First-principles data

gaseous CH3NC(CH3)NCH2 by PBE0-D3(BJ) -> shortest C-H distance 1.090 Å, longest C-H distance 1.10 Å, shortest C-N distance 1.260 Å, longest C-N distance 1.45 Å, C-C distance 1.49 Å
loss of C6H6 from W(C6H6)(CO)3 to give W(CO)3 in the gas phase by PBE0-D3(BJ)//ωB97X-D3(BJ) (remark: not checked against measurements) -> bond dissociation energy at 0 K 3.30 eV
bare W(110) slab, MoCl5 adsorbed on a full inhibitor layer of hexanethiol (bound by HexSH → C6H13S* + ½ H2; 6.1 per nm²), surface cell area 1.48 nm² by transition-state theory on r2SCAN+rVV10 (remark: not checked against measurements; each molecule is taken to wait as the bound ion; the adsorbed precursor is ionized, so this holds only at about one per cell; with estimated vibrations) -> Arrhenius activation energy of molecular desorption (400 °C) 1.26 eV, log10 of the prefactor of molecular desorption in s⁻¹ (400 °C) 16.8, log10 of the rate constant of molecular desorption in s⁻¹ (250 °C) 4.6, log10 of the rate constant of molecular desorption in s⁻¹ (400 °C) 7.4, log10 of the rate constant of molecular desorption in s⁻¹ (550 °C) 9.1
gaseous WFCl4⁻, triplet, anion of: tetrachlorofluorotungsten by ωB97X-D3(BJ) -> W-F distance 1.876 Å, shortest W-Cl distance (center to ligand) 2.286 Å, longest W-Cl distance (center to ligand) 2.393 Å, smallest Cl-W-Cl angle 91 degrees, largest Cl-W-Cl angle 176 degrees, smallest Cl-W-F angle 88 degrees